DFT results

According to r²SCAN, tetragonal Zn₂Mn [I4/mmm] (remark: the magnetic order is undecided) has a largest atomic moment of 3.84 μB, a magnetisation of 1.03 T, a size of the spin polarisation at Fermi level of 30 % and a lead of parallel spins over the best other order of 8 meV per magnetic atom.
According to r2SCAN+U, NiSc2O5 [C2/c] has a formation energy of -2.64 eV per atom.
At the r²SCAN level, triclinic PtSiO₄ [P1̄] shows a density of 6.41 g/cm³, an energy above competing phases of 86 meV/atom and a cohesive energy of 5.36 eV/atom.
At the r²SCAN level, monoclinic Sn₂MnHf [Cm] shows a volume of 20.5 Å³ per atom.
At the r2SCAN+U level, Li6Ni3Fe5CrO15 [P-1] shows a density of 4.84 g/cm³ and an energy above competing phases of 33 meV/atom.
At the r²SCAN level, hexagonal Co₂Hf [P6₃/mmc] shows a largest atomic moment of 1.54 μB, a magnetisation of 0.65 T, a size of the spin polarisation at Fermi level of 48 % and a lead of parallel spins over the best other order of 11 meV per magnetic atom.
According to PBEsol+DMFT at 600 K with a fixed double counting, paramagnetic, Co7Al6 [I4/mmm] (double counting: fixed, bands: pbesol, kelvin: 600) has a paramagnet's gap by DMFT of 0.0 eV, a mass enhancement by DMFT of 1.97, an electronic heat capacity coefficient γ by DMFT, per formula unit of 47.1 mJ/(mol K²), a paramagnet's largest lasting local moment along one axis by DMFT of 0.64 μB and a largest instantaneous local moment along one axis by DMFT of 1.49 μB.
At the r²SCAN level, CsTe3I [C2/m] shows a magnetic moment of 0.00 μB per atom.
According to r²SCAN, tetragonal NbGaO₄ [I4₁/a] has a density of 6.25 g/cm³, an energy above competing phases of 32 meV/atom and a cohesive energy of 5.97 eV/atom.
According to r2SCAN+U, FeScTaO5 [P4/nmm] has a theoretical least direct gap of 2.11 eV.
According to r2SCAN+U, triclinic CoRbO₂ [P1̄] has a largest atomic moment of 2.72 μB, a magnetisation of 0.23 T and a lead of parallel spins over the best other order of -226 meV per magnetic atom.
According to r²SCAN, orthorhombic B [Pnnm] has a magnetic moment of 0.00 μB per atom.
At the r2SCAN+DMFT on the frontier bands at 600 K with U = 3.5 eV and J = 0.45 eV level, V2O3 [C2/c] (u: 3.5, j: 0.45, bands: r2scan, kelvin: 600) shows an instantaneous local moment along one axis by DMFT on the frontier bands of 1.87 μB.
According to r2SCAN+rVV10, monoclinic RuNbSe₄ [P2/m] (remark: the magnetic order is undecided) has a largest atomic moment of 0.29 μB, a magnetisation of 0.00 T, a size of the spin polarisation at Fermi level of 0.00 % and a lead of parallel spins over the best other order of -3.9 meV per magnetic atom.
At the r2SCAN+U level, SrLaCuMnO6 [R3] shows a density of 6.44 g/cm³ and an energy above competing phases of 43 meV/atom.
According to r2SCAN+rVV10, monoclinic SnCuO₃ [Cc] has a magnetic moment of 0.00 μB per atom.